First-principles data

| Crystal | Functional | Remark | log10 of the high-pressure-limit unimolecular rate constant k∞ in s⁻¹ at 200 °C | log10 of the high-pressure-limit unimolecular rate constant k∞ in s⁻¹ at 300 °C |
|---|---|---|---|---|
| gas-phase reaction In(OiPr) → InH + Me2CO | transition-state theory on ωB97M(2)//ωB97M-V | not checked against measurements; the saddle lies below the separated products | -1.0 | 1.5 |